{"formula": "KScSe2", "sg": "R-3m", "xc": "hybrid DFT (HSE06)", "calculated Eg [eV]": 2.32}
{"formula": "Fe3GaSi2", "sg": "P6/mmm", "case": "+0.8% biaxial strain in the (0001) plane", "xc": "DFT (r2SCAN)", "out-of-plane strain normal to (0001) [%]": -0.354}
{"formula": "Mg2Sc2MoWO8", "sg": "C2/m", "case": "uniaxially strained by -1.5% along [010]", "xc": "PET-OMat-S (machine-learned potential)", "remark": "not the ground state; doubtful: it relaxed to a cell whose proportions differ from the given one's by over 8%", "lowest optical phonon frequency at Γ (imaginary shown as negative) [1/cm]": 120.3}
{"formula": "TiW2Ir", "sg": "P42/mmc", "xc": "DFT (r2SCAN)", "electronic density of states near the Fermi level (within about 0.2 eV) [states/eV per atom]": 0.871}
{"formula": "Ti6O", "sg": "P-31m", "case": "-2% (11-20) biaxial strain", "xc": "DFT (r2SCAN)", "electronic density of states near the Fermi level (within about 0.2 eV) [states/eV per atom]": 0.688, "strain-induced change in total energy [meV atom⁻¹]": 9.811, "avg. in-plane stress (+ = tension) [GPa]": -5.347}
{"formula": "Ga3AlP2Sb2", "sg": "R3m", "case": "uniaxially strained by +2.4% along [11-20]", "xc": "DFT (r2SCAN)", "remark": "without LO-TO splitting", "highest-frequency Γ mode without LO–TO splitting [1/cm]": 430}
{"formula": "CsCa2TaO5", "sg": "Immm", "xc": "hybrid DFT (HSE06)", "bulk modulus B [GPa]": 114}
{"formula": "Ti3Rh2Ag", "sg": "P4/mmm", "xc": "hybrid DFT (HSE06)", "calculated Eg [eV]": 0.00}
{"formula": "cubic perovskite SrSiO3", "case": "ε = -2.4% along [110], all other strain components zero", "xc": "DFT (PBEsol)", "strain-induced change in total energy [meV atom⁻¹]": 9.248, "uniaxial stress (tension positive) [GPa]": -12.44}
{"formula": "Ca3CoC4", "sg": "C2/m", "case": "+1% biaxial strain in the (100) plane, other dimensions held", "xc": "DFT (r2SCAN)", "remark": "without LO-TO splitting", "highest-frequency Γ mode without LO–TO splitting [1/cm]": 1639}
{"formula": "ScCoFeGe2", "sg": "F222", "xc": "hybrid DFT (HSE06)", "calculated Eg [eV]": 0.00}
{"formula": "Cs2Pb2I4ClBr", "sg": "Amm2", "xc": "hybrid DFT (HSE06)", "calculated Eg [eV]": 2.17}